crystal & space group & functional & minimum interatomic distance [Å] \\
\hline
W7Mo5 & C2/m, no. 12 & DFT (r2SCAN) & 2.735 \\